Calculated properties

1. orthorhombic Y$_{6}$V$_{6}$P$_{17}$ (Fmm2, orthorhombic): PBE formation energy -0.6 eV per atom
2. trigonal ordered SbTe$_{0.5}$Se$_{0.5}$ (P3m1, trigonal): PET-OMAD-S (machine-learned potential) (remark: doubtful: it includes the strain energy of another functional's geometry) formation energy -0.1 eV per atom
3. Ti₂NiMnO₆ (R3): PBE+U formation energy -2.8 eV per atom
4. trigonal Al$_{5}$InP$_{6}$ (P31m, trigonal): PET-OMAD-S (machine-learned potential) formation energy -0.5 eV per atom
5. orthorhombic CuZnSn$_{4}$O$_{10}$ (Amm2, orthorhombic): revTPSS (remark: doubtful: it includes the strain energy of another functional's geometry) formation energy -1.4 eV per atom
6. Co2Cu2InTl (P-6m2): AM05 (remark: doubtful: it includes the strain energy of another functional's geometry) formation energy 0.3 eV per atom
7. Ca3Ga2O5Cl2 (I4/mmm): r2SCAN+D3(BJ) (remark: doubtful: it includes the strain energy of another functional's geometry) formation energy -2.7 eV per atom
8. RuNiSn8 (I-4c2): PBEsol formation energy -0.1 eV per atom
9. orthorhombic WRe$_{7}$ (Pmmm, orthorhombic): PET-OMat-S (machine-learned potential) formation energy 0.1 eV per atom
10. AgGaS2 (P-4m2): PBEsol formation energy -0.5 eV per atom; vs expt.: AgGaS2 (I-42d): formation enthalpy -0.7846 eV/atom (298 K, EMF)
11. rhombohedral Mg$_{4}$PbSi (R3m, rhombohedral): MACE-MPA-0 (machine-learned potential) formation energy 0.1 eV per atom
12. orthorhombic VNi$_{3}$Si$_{8}$ (Cmmm, orthorhombic): RPBE formation energy -0.2 eV per atom